Simulation summary

| Compound | Symmetry | System | Functional | Result |
|---|---|---|---|---|
| Nb11Os | Immm | - | r2SCAN+SOC | density of states within about 0.4 eV of the Fermi energy 1.080 states/eV per atom |
| Zr3NbN4 | Pm-3m | - | r2SCAN | density of states within about 0.4 eV of the Fermi energy 0.405 states/eV per atom; highest zone-center phonon frequency of the computed cell 510.6 cm-1 |
| Ga2Al3Se8 | C2/m | - | r2SCAN | density of states within about 0.4 eV of the Fermi energy 0.272 states/eV per atom |
| Nb5MoC3N3 | P3m1 | - | PBEsol | density of states within about 0.4 eV of the Fermi energy 0.377 states/eV per atom; G_VRH 182.6 GPa; VRH Young's modulus 463.0 GPa; elastic constant C11 596.3 GPa; elastic constant C12 206.2 GPa; elastic constant C13 184.5 GPa |
| Ta2Nb2Mn | Fmmm | - | HISS | density of states within about 0.4 eV of the Fermi energy 0.682 states/eV per atom |
| BaSr2ZrAl2O9 | P-3m1 | (0001)-plane biaxial strain: +0.5% | r2SCAN | density of states within about 0.4 eV of the Fermi energy 0.620 states/eV per atom; energy difference ΔE with respect to the unstrained lattice 0.613 meV per atom; avg. in-plane stress (+ = tension) 1.541 GPa |
| SrHfPt2 | Cmmm | - | AM05 | density of states within about 0.4 eV of the Fermi energy 0.543 states/eV per atom |
| BaNi4O8 | R-3m | - | LDA | density of states within about 0.4 eV of the Fermi energy 0.740 states/eV per atom; electron spin polarization in an energy window around E_F 43.05 %; max. atomic spin moment m_s 0.546 Bohr magnetons |